1. amorphous InGaZnO4 quenched at 270 K/ps, In atom (bonded to 6 O at 2.05 to 2.28 Å), no defects, quench #4: LAK on r²SCAN geometries (remark: such values missed their lab check, which had only other elements; a learned potential made the glass) ¹¹⁵In nuclear quadrupole coupling constant (C_Q) -242 MHz